First-principles data

HfZr4TiN6 [Pm], O substituting for N (next to 2 Ti and 4 Zr), 1 in 12 / DFT (r2SCAN) / density of states within about 0.4 eV of the Fermi level: 0.344 states/eV per atom
MnB2 [#191], N on the B site, 1 out of 16 / DFT (r2SCAN) / density of states within about 0.4 eV of the Fermi level: 0.215 states/eV per atom / net spin moment of the cell: 0.001 μB / largest spin moment on one atom: 3.147 μB